Computed values

We ran harmonic transition-state theory on optB88-vdW//rev-vdW-DF2 on CH$_3$CHCH$_2$* → CH$_2$CHCH$_2$* + H* on Al/Cu-terminated θ-CuAl$_2$(101) (remark: the same calculation in rev-vdW-DF2 missed its lab check on barriers) and found that its log10(k$_f$/s⁻¹) at 200 °C is 6.8, its log10(k$_f$/s⁻¹) at 300 °C is 8.0, its log10(k$_f$/s⁻¹) at 400 °C is 8.8 and its log10 γ at 300 °C, γ = reaction probability per gas-surface collision is -5.4. We ran r²SCAN on an O atom (bonded to 2 In and 2 Zn; 3.84 Å from the defect) at an O vacancy with one H 2.5 Å away (charge -1; as H on metal; the missing O was bonded to 4 In; the metals nearest to the vacant site are In at 1.9 Å, In at 2.0 Å, In at 2.0 Å, In at 2.4 Å and In at 3.7 Å) in amorphous mixed oxide of indium, gallium and zinc in the atomic proportions 4:1:1 (remark: such values missed their lab check; a learned potential made the glass; the structure isn't a minimum in HSE06; it may ionize in a larger cell; metals trap two of the electrons, and in HSE06 such forms are almost never as stable as charge +1; includes a lasting rearrangement of the glass) and found that its C_Q (e²qQ/h) of ¹⁷O is 2.19 MHz and its quadrupolar asymmetry is 0.59. We ran r²SCAN on (100) cleavage with Ca replacing Mo atoms at the fracture plane in molybdenum (Im-3m, cubic) (1 Ca per 4 primitive in-plane unit cells (planar density 2.52 × 10¹⁴ cm⁻²), electrically neutral cell, fracture plane between layers 1.58 Å apart, Ca inside the crystal before fracture) (remark: r2SCAN probably overstates the clean faces' magnetism) and found that its net Bader charge of calcium is 1.02 e, its minimum Ca-Mo distance is 2.803 Å and its elongation along the sheet normal is 0.11 Å. When an In atom (bonded to 6 O at 2.13 to 2.33 Å) (the lower in coupling of 2 such) in amorphous In-Ga oxide (In:Ga = 3:1) (defect-free, quenched sample 6) is calculated with LAK on r2SCAN geometries (remark: such values missed their lab check, which had only other elements; a learned potential made the glass), the ¹¹⁵In nuclear quadrupole coupling constant (C_Q) is -169 MHz. We ran r2SCAN with semicore states on a Ga atom (bonded to 4 O at 1.82 to 1.87 Å) (the higher in coupling of 2 such) in amorphous gallium zinc oxide with an atomic Ga:Zn ratio of 5:1 (pristine, quenched model 8) (remark: such values missed their lab check; a learned potential made the glass) and found that its ⁷¹Ga NMR quadrupolar coupling parameter C_Q is 12.1 MHz. When Al-site Zn near the a-Al$_2$O$_3$/a-InGaZnO$_4$ interface (2.0 Å into the amorphous Al2O3 from interface 2, at a site bonded to 4 O, Fermi level at the VBM of amorphous InGaZnO4, against hcp Zn and fcc Al) is calculated with HISS (remark: one site in one model; a hybrid's energy for a metal is a doubtful reference; not checked against measurements), the formation energy, charge state 0 is 6.57 eV and the formation energy, charge state -1 is 7.99 eV. We ran PBEsol at r2SCAN's lattice on a vacancy–silicon defect pair ($\mathrm{V_{O}}$–$\mathrm{Si_{Hf}}$) in hafnium zirconate (Pc, monoclinic) (polar orthorhombic phase, Hf and Zr in alternate (001) planes, charge -1, at a 3-fold site of O, C1 symmetry, atom: the defect's Si, with 2 O as neighbours) and found that its largest wavenumber from the one-atom partial Hessian (rest of the lattice frozen) is 423 cm-1. We ran r2SCAN+rVV10//rev-vdW-DF2 on the loss of one Cl atom from adsorbed SiCl$_3$N(CH$_3$)$_2$ to the Si/Ti-terminated Ti$_5$Si$_3$(0001) surface, leaving SiCl$_2$N(CH$_3$)$_2$* and Cl* (remark: not checked against measurements; run without spin, with rev-vdW-DF2's change with spin added; the program warned about an electronic state) and found that its ΔE of reaction with adsorbates at infinite separation is -4.13 eV.